Calculated properties

BEEF-vdW on rev-vdW-DF2 geometries run on bare Rh(111) substrate, ordered monolayer of the carboxylic acid C5H10O2 (R-COOH → RCOO* + ½ H2, R = butyl), grafting density 4.02 molecules/nm², 1 per simulation cell (remark: this kind of calculation missed its lab check; such changes were mostly too negative) finished: work function shift ΔΦ on coating = -1.38 eV
r²SCAN run on zircon-type ZrSiO4, O-site vacancy complexed with an Al-for-Si substitution (VO–AlSi), lowest-energy configuration for each charge state (remark: the supercell may bias an open shell's anisotropy; not checked against measurements) finished: algebraically smallest eigenvalue of P_ij, the elastic dipole tensor, in the 0 charge state (positive if the crystal expands) = 0.2 eV, intermediate eigenvalue of the elastic dipole tensor in charge state 0 (positive for lattice expansion) = 1.0 eV, largest principal value of the elastic dipole tensor in charge state 0 (positive for lattice expansion) = 7.0 eV
TASK run on an O vacancy near the interface of HfO2 on Ga-terminated GaAs(001), 0.4 Å into the amorphous HfO2 from interface 2, the lower cation-terminated (001) face of GaAs against HfO2, at a site bonded to 2 Ga + 1 Hf (remark: one site in one model; a metastable level in HSE06; a lower structure may be missing; the same calculation in HSE06 missed its lab check) finished: (+2/+1) charge transition level above the VBM of GaAs = 0.22 eV
LAK with a full core hole on r²SCAN geometries run on a-InGaO (In:Ga = 1:1), O atom (neighbours In at 2.09 Å (which has 5 O), In at 2.13 Å (6 O), Ga at 2.19 Å (5 O), In at 2.23 Å (6 O)), quenched sample #2, defects: none, rearranged to lower energy, broadening: 1 eV, energy calibration: measured ZnO peak (remark: not checked against measurements; a learned potential made the glass) finished: σ_peak (O K-edge absorption, 1st of 2 peaks) = 1.08 Mb, σ_peak (O K-edge, 2nd of 2 peaks) = 0.88 Mb
DD-r²SCAN run on sapphire (alumina), Mo-for-Al substitution (MoAl), spin-polarized, total moment 0 μB at charge state -3 and 1 μB at charge state -4, not the lowest-energy structure but a metastable one at charge state -3 (remark: a lower electronic state was found; an unsure charge correction; such values missed their lab check) finished: classical (Franck-Condon) emission energy for radiative electron capture at charge -3 = 1.58 eV, vertical defect-to-conduction-band transition energy, initial charge -4 = 3.81 eV, vertical PL energy, valence band hole captured by the defect at q = -4 = 6.34 eV, vertical photoionisation energy for hole release from charge state -3 = 8.57 eV
HSE06 run on ordered Hf0.5Zr0.5O2 (space group Pc), Ti-for-Hf substitution complexed with a F-for-O substitution (TiHf–FO), polar orthorhombic phase, Hf and Zr in alternate (001) planes, charge 0, spin 1/2, on the O site with 2 Hf and 1 Zr at a mean 2.11 Å, about C1 symmetry, nucleus: O with 1 Hf at 2.02 Å, 1 Zr at 2.11 Å and 1 Ti at 2.12 Å, 2.12 Å from the atom with the most spin finished: isotropic hyperfine interaction with the oxygen-17 nucleus = 2.48 MHz, uniaxial hyperfine constant b of the oxygen-17 nucleus (A∥ = a + 2b) = -2.04 MHz, electric quadrupole interaction constant eQV_zz/h of O-17 = 1.76 MHz, nuclear quadrupole coupling asymmetry η = 0.47, local spin population from Voronoi analysis = 0.016 electrons, local p-channel spin population (PAW-sphere projection) = 0.002 electrons
ωB97X-D3(BJ) run on gas-phase abstraction Cu(hfac)(cod) + H → Cu(cyclo[CH2CH2CHCHCH2CHCHCH])(hfac) + H2, cod: 1,5-cyclooctadiene, hfac: hexafluoroacetylacetonate finished: ΔS‡ (298 K, 1 bar, doublet path, vs. separated reactants) = -94.6 J/(mol K), ZPE(TS) − ΣZPE(isolated reactants) for the doublet path = -6.9 kJ/mol
RPBE run on isolated Au adatom on Fe(100) finished: shortest interatomic distance to Fe at the equilibrium adsorption site (lowest in energy) = 2.69 Å, Δz from the clean surface's topmost atom, at the most stable binding site = 1.87 Å, atoms-in-molecules (AIM) charge at the lowest-energy site = -0.59 e, abs(m_s) of the adatom from Hirshfeld partitioning, lowest-energy adsorption site = 0.25 μ_B
HSE06 on r²SCAN geometries run on Zn2SnO4 (P4122) with 3.12% of the O sites occupied by Cl (1.5×10²¹ cm⁻³), dopants neutral and periodically repeated, neighbours 3 Zn and 1 Sn, cell held at the undoped r2SCAN lattice, Wyckoff site symmetry 1, SOC off (remark: not checked against measurements) finished: electron Fermi energy (E_F − E_c) with the donors replaced by host atoms and their electrons compensated by jellium = 1.439 eV
RPBE ΔSCF on r²SCAN+rVV10 geometries run on bare Mo(110), C atom (in C5H5; bonded to H and 2 C, and to 2 Mo of the surface; one of 4 alike) of the adsorbed product of the step CoCp2 → Co(C5H5)* + C5H5*, coverage 0.89 per nm² (remark: its lab check passed, but had no case like this; the product may have lower forms) finished: binding energy of the C 1s photoemission line (zero at the Fermi level, calibrated using one measured line) = 284.30 eV
LAK on r²SCAN geometries run on amorphous Ga2O3 (a-Ga2O3), Ga atom (bonded to 5 O; 3.63 Å from the defect) at an O vacancy (charge +2; the missing O was bonded to 3 Ga; nearest metals Ga at 2.1 Å, Ga at 2.2 Å, Ga at 3.0 Å, Ga at 3.1 Å and Ga at 3.3 Å) (remark: such values missed their lab check; a learned potential made the glass; the sign means little, as η is near 1) finished: C_Q (e²qQ/h) of ⁷¹Ga = 17.3 MHz
r²SCAN on r²SCAN+rVV10 geometries run on amorphous SrTiO3, reaction Sr-O + HF → Sr-F + H-O of one molecule with one Sr-O bond, at one 2.66 Å bond picked for a low transition state, with the attacked Sr bonded to 7 O, and the leaving O to 1 Ti and 3 Sr at angles of 81°, 107° and 136° to the bond (remark: the same calculation in r2SCAN+rVV10 missed its lab check on reaction energies; a learned potential made the glass; other bonds change too; the search is unsure in glasses with a metal; the molecule falls apart with no barrier; the attacked bond doesn't fully break) finished: energy of reaction from the separated gas molecule and glass, negative when energetically favored = -1.35 eV
r²SCAN run on Mg-doped wurtzite ZnS with Mg on 8.33% of cation sites, unstressed, one Zn44Mg4S48 SQS, +P to −P along the lowest unconstrained path located, 48 f.u. switched (remark: not checked against measurements) finished: polarization reversal barrier = 76.4 meV per formula unit
r²SCAN ΔSCF on r²SCAN+rVV10 geometries run on clean C54-TiSi2(001) slab, N atom (bonded to 2 C and Hf; one of 2 alike) of intact adsorbed Hf(NEtMe)4, surface coverage 0.64 nm⁻² (remark: not checked against measurements; the thin slab distorts; the surface is metastable, as it has a lower form; the hole is probably overscreened in this small cell; a charge-transfer final state, so the main line may lie higher) finished: core-level N 1s binding-energy shift (relative to N bonded to 2 C and Hf in gaseous Hf(NEtMe)4, after adding the adsorbate-free surface's work function) = -0.76 eV, final-state (screening) part of the N 1s shift (relative to N bonded to 2 C and Hf in gaseous Hf(NEtMe)4, after adding the adsorbate-free surface's work function) = -1.63 eV
HSE06 run on interstitial O near the interface of Si2N2O on Si(001), 3.8 Å into the Si from interface 2, bonded to 2 Si at charge 0, Fermi level at the VBM of Si, against O2 molecules (remark: one site in one model; not checked against measurements) finished: defect formation energy in charge state 0 = -3.07 eV
r²SCAN+rVV10 run on LiF (100), ligand transfer F* + SiHCl(CH3)2 → Cl* + SiHF(CH3)2, which hands Cl to a top Li atom (originally bonded to 5 F), surface area of 1.18 nm² per cell (remark: the saddle covers only part of the step) finished: ZPE(TS) − ZPE(adsorbed state) = 0.00 eV, ZPE correction to the transition-state energy (vs. separated reactants) = 0.00 eV
PBEsol run on unpassivated Si(100) reconstructed into asymmetric dimers with p(2×2) periodicity, band of the antisymmetric deformation of CH3 bonded to N (mixed with the bend of CH bonded to two C and Hf; 12 modes per cell) at the reacting site after the step HfCp(NMe2)3 → Hf(C5H5)(NMe2)2* + NMe2*, in-plane cell area of 1.2 nm² (remark: not checked against measurements; the product may have lower forms) finished: surface-normal component of the infrared intensity per cell = 11 km/mol
PBEsol on r²SCAN geometries run on Ru-Ti compound RuTi (space group Pm-3m), Ta diffusion via vacancies, from substitutional Ta on the Ru sublattice plus an Ru vacancy, the most stable pair having Ta on an Ti site (remark: not checked against measurements; the host rearranges differently round the pair and the lone vacancy) finished: binding energy of the solute–vacancy pair (positive values mean binding) = -0.45 eV
rev-vdW-DF2 run on β-Si3N4(0001) with 6.0 NH2 and 6.0 NH per nm², band of the symmetric Ru-C stretch of C bonded to O and Ru (one mode per cell) at the reacting site after the step Ru(chd)(CO)3 → Ru(chd)(CO)2* + CO (chd = 1,3-cyclohexadiene), 1.5 nm² cell (remark: not checked against measurements; the product may have lower forms; less sure, as it couples to atoms that were held) finished: surface-normal component of the infrared intensity per cell = 0.3 km/mol
r²SCAN-D4//ωB97X-D3(BJ) run on homogeneous gas-phase protolytic reaction between WO(NH2)3Cl and NH3 producing WO(NH2)4 and HCl (remark: the same calculation in ωB97M-V missed its lab check on activation energies; the saddle lies below the separated products) finished: H(TS) − H(separated reactants) at 298 K on the singlet (S = 0) surface = 49.6 kJ/mol
BEEF-vdW + harmonic transition-state theory on rescaled rev-vdW-DF2 geometries and vibrations run on inward diffusion of S at the Pd(111) surface, 1.7 S atoms/nm², from its most stable site on the surface to that up to 2.15 Å deep (remark: not checked against measurements) finished: log₁₀(k/s⁻¹) at 200 °C = -2.4, log₁₀(k/s⁻¹) at 300 °C = 0.2, log₁₀(k/s⁻¹) at 400 °C = 2.1
r²SCAN run on GaAlAs2 (space group P-4m2) in which Si replaces 3.12% of the As atoms (6.8×10²⁰ cm⁻³), ordered alloy, periodic dopants in charge state q = 0, undoped lattice parameters from r2SCAN, w/o SOC (remark: not checked against measurements) finished: hole Fermi energy measured down from the top of the valence band = 0.173 eV, Fermi level position below the conduction band minimum = 1.559 eV
rev-vdW-DF2 run on reaction CpH* → (Cp)* + H* on Si-terminated HfSi(210) (axes b < c < a) (remark: this method missed its lab check; the saddle is mainly another motion than the bond's breaking) finished: forward barrier E_a,fwd, referenced to the adsorbed reactant = 0.39 eV, energy of the activated complex relative to the reactant in the gas phase = -0.77 eV
r²SCAN run on W (space group Im-3m), ordered alloy with V on 1 of 16 W sites, neutral W15V cell of symmetry Pm-3m, in tension along [100], other stresses relaxed (remark: not checked against measurements; earlier instabilities weren't tested) finished: ideal tensile strength σ_ideal at the first Cauchy stress maximum = 33.1 GPa, ε_eng at peak tensile stress = 17.5 %, Δσ_ideal/σ_ideal(pure host) = 2.4 %
LAK with a full core hole on r²SCAN geometries run on a-InGaO (In:Ga = 1:5), O atom (neighbours Ga at 1.86 Å (which has 4 O), Ga at 1.86 Å (4 O), In at 2.13 Å (5 O)), pristine structure from quench run 3, 1 eV line broadening, absolute energy scale set by the measured peak of ZnO (remark: not checked against measurements; a learned potential made the glass) finished: σ_peak (O K-edge absorption, 1st of 2 peaks) = 1.18 Mb, σ_peak (O K-edge, 2nd of 2 peaks) = 0.54 Mb
CCSD(T)//PBE0-D3(BJ) run on gas-phase reaction CH2CCHNCH2 → CH2CCH + CH2N (remark: not checked against measurements) finished: reaction enthalpy at 298 K = 266.1 kJ/mol
r²SCAN on r²SCAN+rVV10 geometries run on bare Si0.5Ge0.5(100), with buckled dimers (p(2×2)), surface Si atom (bonded to Si and 2 Ge, and to O of the adsorbate; 0.6 Å below the adsorbate-free surface's top heavy atom) beside reacted AlMe2(OiPr) (split into C4H10AlO (on Ge and Si) and CH3 (on Si)), coverage 0.82 per nm² (remark: one random arrangement of the alloy; other products may be lower) finished: net Bader charge of the silicon atom in the ground state = 0.61 e, Bader charge of Si with the core hole (hole charge included) = -0.08 e
RPBE run on Be at the coincidence interface of Cu(111) with Ru(0001), one solute atom per 0.72 nm², matched at 13:12 surface cells, rotated by 16.1°, Ru strained by -2.7% and -2.7% (remark: not checked against measurements; an idealized interface, with no sites tried inside the Ru) finished: E_seg,min (from a bulk Cu substitutional site, negative if bound) = -0.24 eV
ωB97M-V/C-PCM//B3LYP-D4 run on aqueous-phase scission of the Si-N linkage of the cluster SiF3-N(SiH3)2 (model for Si3N4) by AcOH, 3 extra explicit H2O, [etchant] = 1 M, associative pathway (remark: this method missed its lab check) finished: ΔG of the reactant complex vs. separated reactants (25 °C) = 36.5 kJ/mol, G_rel of the 1st intermediate (adduct, T = 25 °C, referenced to separated reactants) = 20.9 kJ/mol, ΔG(separated reactants → adduct Int2) at 25 °C = 23.8 kJ/mol, Gibbs energy ΔG of transition state 3 (involving 2 hydrogen transfers) at 25 °C referenced to the reactants at infinite separation = 55.7 kJ/mol, relative Gibbs energy of intermediate 3 (adduct, 25 °C, separated reactants = 0) = 17.1 kJ/mol, Gibbs energy of the fourth transition state relative to the separated reactants (Si-O forms and 3 H transfers, 25 °C) = 45.8 kJ/mol
HSE06 run on rutile titanium dioxide (space group P4_2/mnm), Ir-for-Ti substitution (IrTi), charge 0, spin 1/2, about C2h symmetry, nucleus: O with 3 Ti at 1.95 to 1.98 Å, 4.08 Å from the atom with the most spin, mean of 4 alike finished: isotropic hyperfine interaction with the oxygen-17 nucleus = -0.40 MHz, uniaxial hyperfine constant b of the oxygen-17 nucleus (A∥ = a + 2b) = -0.43 MHz, electric quadrupole interaction constant eQV_zz/h of O-17 = 1.70 MHz, nuclear quadrupole coupling asymmetry η = 0.87, local spin population from Voronoi analysis = 0.002 electrons, local p-channel spin population (PAW-sphere projection) = 0.002 electrons
r²SCAN run on nickel monosilicide (space group Pnma), C_i migration (remark: not checked against measurements; one hop wasn't confirmed by a DFT saddle, so a barrier may be higher; reaching this path from the most stable site may cost more) finished: migration barrier for 3D diffusion without ZPE correction = 1.15 eV, 3D migration energy barrier E_m with zero-point correction = 1.10 eV
r²SCAN with semicore states run on amorphous InGaZnO_x (In/Ga/Zn molar ratio 1/1/2), O atom (bonded to 1 In and 3 Zn at 1.96 to 2.27 Å), quenched sample no. 7, free of defects (remark: such values missed their lab check; a learned potential made the glass) finished: C_Q(¹⁷O) = -1.81 MHz